Simulation summary

clean (100) face of TiN versus amorphous Si3N4 carrying 4.3 NH2 and 4.3 NH groups per square nanometer, initial uptake of bis(ethylcyclopentadienyl)ruthenium after the inhibitor bis(dimethylamino)dimethylsilane (100 Pa; a layer with a one-molecule gap in each cell wherever it stays), precursor pressure of 10 Pa by transition-state theory on optB88-vdW//r²SCAN+rVV10 (no better than guessing on published processes) (remark: r2SCAN+rVV10 missed its lab check on sticking probabilities; first steps on ideal surfaces, not a film's selectivity; one patch of a glass that a learned potential made; the slab has a lower form; this approach missed its lab check on selectivity; uptake on Si3N4 is rough; uptake on TiN(100) is rough) → log10 of the uptake rate on TiN(100) over that on Si3N4 at 150 °C 14.9, log10 of the uptake rate on TiN(100) over that on Si3N4 at 250 °C 12.1